DFT (PBE) gives a two-dimensional structure of I2Sn a formation enthalpy of -0.8 eV per atom. DFT (PBEsol) predicts that wurtzite AlN (space group P63mc) (-0.5% uniaxial strain along [1-100]) has a min. optical phonon freq. at Γ (imag. as negative) of 233.9 cm⁻¹ and an average ε_∞ of 4.560. In the lab, unstrained AlN (P63mc) shows an electronic permittivity of 4.6. DFT (PBEsol) predicts that AsIn3P2 (space group Cm) has a lattice constant a of 18.30 Å, a lattice constant b of 4.210 Å, a lattice parameter c of 8.423 Å, a ρ of 5.063 g/cm3, a ⟨d_NN⟩ of 2.560 Å and a lattice angle β of the conventional cell of 103.3 deg. DFT (PBE) predicts that Sn4SSe7 (space group C2) (on the lattice of Ge4SSe7) has a computed minimum direct band gap of 1.153 eV. DFT (PBE) predicts that Mn3NiN (space group Pm-3m) (+1.5% uniaxial strain along [001], other dimensions held) has a DOS within ~0.2 eV of E_F of 0.920 states/eV per atom, a spin polarisation in the vicinity of the Fermi level of -9.86 % and a maximum local spin moment of 2.448 Bohr magnetons. PBE+D3(BJ) predicts that ordered W0.5Mo0.5S2 (space group P-6m2) has a volume per atom of 17 Å³/atom. DFT-LDA gives CuI2P2Rh2 (space group F-43m) (remark: doubtful: it includes the strain energy of another functional's geometry) a formation enthalpy of -0.2 eV per atom. DFT (PBEsol) predicts that F6PtZn (space group R-3) has a computed electronic band gap of 2.1 eV. DFT (PBEsol) predicts that β-CSi has a formation enthalpy of -0.3 eV per atom. As measured, it has a formation enthalpy of -65.3 kJ/mol (β, cubic, 298 K). revTPSS gives AlAsIn2N2 (space group P3m1) a DOS within ~0.2 eV of E_F of 0.243 states/eV per atom. DFT-LDA predicts that ordered PbSe0.125Te0.875 (space group C2/m) (-0.8% axial strain in the [010] direction) has a CBM effective mass of 0.11 m0. DFT (PBE) predicts that AlGa2InO6 (space group R3) (+2% axial strain along [0001] at fixed cross-section) has a ⟨d_NN⟩ of 1.957 Å, a minimum first-shell distance around O of 1.898 Å and a d_max from O to its first coordination shell of 2.173 Å. DFT (PBEsol) predicts that Sr2TiSnO6 (space group Pmm2) (remark: doubtful: it includes the strain energy of another functional's geometry) has a formation enthalpy of -2.7 eV per atom. DFT (PBEsol) predicts that Cu2FN (space group P-4m2) (15 GPa) has a DOS within ~0.2 eV of E_F of 0.293 states/eV per atom and an average v_F of 3.719 10⁵ m/s. DFT (PBE) gives La2LuO6Y (space group P3m1) (3 GPa) a volume per atom of 15 Å³/atom. DFT (PBE) gives AlLa2O6Sc (space group I4/m) (+2% axial strain along [100] at fixed cross-section) a computed electronic band gap of 3.5 eV. r2SCAN meta-GGA gives FeGaO3 (space group Pm-3m) a volume per atom of 10 Å³/atom. PBE+D3(BJ) gives Hf3V2S2Se8 (space group P3m1) a DOS within ~0.4 eV of E_F of 0.398 states/eV per atom, a spin polarisation in the vicinity of the Fermi level of 61.52 % and a maximum local spin moment of 1.249 Bohr magnetons. CHGNet 0.3.0 (machine-learned potential) gives Si (3 GPa) a polycrystalline longitudinal sound velocity of 9.194 km s⁻¹, a transverse sound velocity v_t of the polycrystalline aggregate of 4.848 km s⁻¹ and a Debye temperature (elastic) of 595.9 K. Measurements on Si (Fd-3m) at ambient pressure find a longitudinal speed of sound of 9.101 km/s and a transverse speed of sound of 5.39 km/s (single crystal). Measurements on Si (diamond, Fd-3m) at ambient pressure find a Debye temperature of 650 K (0 K). DFT (PBE) gives Li3SbO4 (space group P-43m) a ρ of 2.142 g/cm3, a ⟨d_NN⟩ of 2.028 Å, a lattice constant a of 5.430 Å and an average distance from the O site to its 4 nearest neighbors of 2.156 Å. HSE06@PBE predicts that ordered Ge0.25Si0.75O2 (space group Pmmm) has a computed electronic band gap of 6.0 eV. DFT (PBE) gives Mo2Ru3 (space group R-3m) a formation enthalpy of 0.1 eV per atom. SCAN predicts that MoReTe4 (space group P-6m2) has a DOS within ~0.2 eV of E_F of 0.564 states/eV per atom. DFT (PBEsol) gives CuH2InO2 (space group C2) a volume per atom of 11 Å³/atom.